Simulation summary

compound & symmetry & case & method & remark & distance from Y to Si (the 3rd to 4th nearest Si among the neighbors of Y and of its starting site) [Å] & stretching force constant between Y and Si (the 3rd to 4th nearest Si among the neighbors of Y and of its starting site) [eV/Å²] \\
\hline
4H-SiC & P63mc & Y on C's site, 4H polytype, quasi-cubic (k) C site, charge +2, 1 unpaired electron, Y relaxed off the site & HSE06 hybrid DFT & from a small supercell, whose images affect the defect strongly & 2.65 & 8.5 \\